According to HSE06 hybrid DFT, the (100) facet of RuWV4 (Cmmm, no. 65) (6.3 Å thick film) (remark: doubtful: it includes the strain energy of another functional's geometry) has a surface formation energy of 3.37 J/m2.
At the HSE06 hybrid DFT level, Be2RaP2 (I4/mmm, no. 139) shows a calculated band gap of 0.96 eV.
According to r2SCAN meta-GGA, the (010) facet of orthorhombic KCNS (13.1 Å thick film) has a mean NN distance of 1.714 Å, a slab thickness between the outermost nuclei of 12.11 Å and a shortest interatomic contact of 1.180 Å.
At the HSE06 hybrid DFT level, the (001) facet of SbVO4 (P21/c, no. 14) (7.7 Å thick film) (remark: not the ground state; doubtful: it includes the strain energy of another functional's geometry) shows a surface formation energy of 1.34 J/m2.
According to rigid-ion Morse (force field), ordered Sr1.5Ca0.5SnO4 (Amm2, no. 38) has an ω_max(Γ) of the simulation cell of 888.4 cm^-1.
At the GGA-PBEsol level, S substituting for O (site 1 of 3) in Sr2MgMoO6 (P-1) (1 in 24) shows a unit-cell edge length a of 5.633 Å, a lattice constant b of 5.660 Å, a c lattice constant of 5.574 Å, an average bond length at the dopant site (2 nearest neighbors) of 2.346 Å and a volumetric strain based on volume per atom of 3.802 %.
At the GGA-PBEsol level, neutral Ga on the Y site (GaY) in Ga12PdY4 (Im-3m, no. 229) (calculated in a cell of 34 atoms) shows a density of states within about 0.4 eV of the Fermi energy of 0.305 states/eV per atom.
At the r2SCAN meta-GGA level, a neutral vacant O site (VO) (site 3 of 8) in Ag2Te3Mo3O16 (C2, no. 5) (calculated in a cell of 24 atoms) (remark: doubtful: differences from other cells or methods may come from unequal k-meshes, smearings or other settings) shows a largest atomic spin magnetic moment of 0.517 μB.
At the HSE06 hybrid DFT level, a substitutional Ag impurity at the Ti site (AgTi) in MoTi2Sb (P4/mmm, no. 123) (1 of 16 replaced) shows a substitutional energy of 2.23 eV.
At the BLYP level, the (001) surface of CoPd2 (Immm) (8.1 Å film) shows a calculated band gap of 0.00 eV.
At the HSEsol level, a substitutional Ge impurity at the In site (GeIn) (site 1 of 2) in InPd3As (P1, no. 1) (1 of 6 replaced) shows a density of states within about 0.4 eV of the Fermi energy of 0.296 states/eV per atom.
At the evGW0@r2SCAN level, InZnNO (Pmc21, no. 26) shows a calculated direct band gap of 0.878 eV.
At the SevenNet-0 (machine-learned potential) level, a neutral native In interstitial (In_{i}) in In3Se2S2 (R3m, no. 160) (28 atoms per supercell, pure elements as reference) shows a defect formation enthalpy ΔH_f of 0.51 eV.
At the GGA-PBEsol level, ordered LaAs0.5Sb0.125P0.375 (I4/mmm, no. 139) shows a calculated band gap of 0.00 eV.
According to GGA-PBEsol, neutral P on the Ga site (PGa) (site 4 of 7) in Ga7P3Sb4 (Cm, no. 8) (calculated in a cell of 42 atoms) has a calculated electronic gap between occupied and empty levels of 0.000 eV.
According to WC, a neutral C interstitial in Ti3HfCN3 (Amm2) (32-atom cell, from the pure elements) (remark: doubtful: it includes the strain energy of another functional's geometry) has a defect formation enthalpy ΔH_f of 5.12 eV.
At the HISS level, Mo8Ta (I4/mmm, no. 139) shows a calculated band gap of 0.00 eV.
At the r2SCAN meta-GGA level, a substitutional Mg impurity at the Ag site (MgAg) in InAgPt6 (P4/mmm, no. 123) (1 of 4 replaced) shows a substitutional energy of -2.43 eV.
According to PET-OMat-S (machine-learned potential), the (110) facet of Ta2CN (Cmc21, no. 36) (8.2 Å thick film) has a surface formation energy of 2.60 J/m2.
According to r2SCAN+rVV10, the (101) facet of Cr4Mo (I4/m, no. 87) (10.6 Å thick film) has a density of states within about 0.2 eV of the Fermi energy of 0.906 states/eV per atom.
At the PET-OMAD-S (machine-learned potential) level, AlZnRhIr (F-43m, no. 216) shows a softest optical mode frequency at q = 0 (negative if unstable) of 171.6 cm^-1.
At the r2SCAN meta-GGA level, the (101) facet of Al2BaTe4 (P4/nbm, no. 125) (7.8 Å thick film) shows a valence band maximum below the vacuum level of 5.50 eV.
At the BEEF-vdW level, ordered Nb2Se1.5S1.5 (Pm, no. 6) shows a density of states within about 0.4 eV of the Fermi energy of 0.495 states/eV per atom.
At the r2SCAN meta-GGA level, a substitutional Pb impurity at the Ga site (PbGa) in Ga2Ca3P4 (C2/c, no. 15) (with 12.5% lead) shows a unit-cell edge length a of 12.64 Å, a lattice constant b of 9.915 Å, a c lattice constant of 6.582 Å, an average bond length at the dopant site (4 nearest neighbors) of 2.679 Å and a volumetric strain based on volume per atom of 2.833 %.